## YRhBi [Pnma]
r2SCAN results
L* (CIELAB colour): 71
color coordinate a*: 0.00
CIE 1976 b* coordinate: -1
CIE 1976 a,b chroma: 1

## Ti5TaN6 [C2/m]
r2SCAN results
L* (CIELAB colour): 92
color coordinate a*: -5
CIE 1976 b* coordinate: 29
CIE 1976 a,b chroma: 30

## La6CuAg5 [Cmmm]
r2SCAN results
L* (CIELAB colour): 77
color coordinate a*: -6
CIE 1976 b* coordinate: 5
CIE 1976 a,b chroma: 7

## Ta3Zn2N [P4132]
r2SCAN results
L* (CIELAB colour): 79
color coordinate a*: -1
CIE 1976 b* coordinate: 5
CIE 1976 a,b chroma: 5

## ZrPd2Si2 [Cmc21]
r2SCAN results
L* (CIELAB colour): 74
color coordinate a*: 1
CIE 1976 b* coordinate: 3
CIE 1976 a,b chroma: 4

## LaMg3Ag2 [P6/mmm]
r2SCAN results
L* (CIELAB colour): 84
color coordinate a*: 4
CIE 1976 b* coordinate: 8
CIE 1976 a,b chroma: 9

## SrCa3Pt2 [Pmc21]
r2SCAN results
L* (CIELAB colour): 81
color coordinate a*: -6
CIE 1976 b* coordinate: 26
CIE 1976 a,b chroma: 26

## MgIrCuSn [F-43m]
r2SCAN results
L* (CIELAB colour): 69
color coordinate a*: -1
CIE 1976 b* coordinate: -12
CIE 1976 a,b chroma: 12

## Ca3CuAu [C2/m]
r2SCAN results
L* (CIELAB colour): 87
color coordinate a*: -1
CIE 1976 b* coordinate: 9
CIE 1976 a,b chroma: 9

## YNi2IrB [P4/mmm]
r2SCAN results
L* (CIELAB colour): 77
color coordinate a*: -1
CIE 1976 b* coordinate: 5
CIE 1976 a,b chroma: 5

## YMgAgIn [F-43m]
r2SCAN results
L* (CIELAB colour): 74
color coordinate a*: 2
CIE 1976 b* coordinate: -7
CIE 1976 a,b chroma: 8

## V12RhSi3 [Pmmm]
r2SCAN results
L* (CIELAB colour): 83
color coordinate a*: 0.00
CIE 1976 b* coordinate: 3
CIE 1976 a,b chroma: 3

## LuAgSn [P63mc]
r2SCAN results
L* (CIELAB colour): 80
color coordinate a*: -1
CIE 1976 b* coordinate: 8
CIE 1976 a,b chroma: 8

## SrCo3Ga2 [P6/mmm]
r2SCAN results
L* (CIELAB colour): 75
color coordinate a*: 4
CIE 1976 b* coordinate: 10
CIE 1976 a,b chroma: 11

## Li3PrBi2 [P-3m1]
r2SCAN results
L* (CIELAB colour): 70
color coordinate a*: 4
CIE 1976 b* coordinate: -3
CIE 1976 a,b chroma: 5

## Sc2Zr3Ru2 [C2/m]
r2SCAN results
L* (CIELAB colour): 76
color coordinate a*: 2
CIE 1976 b* coordinate: 0.00
CIE 1976 a,b chroma: 2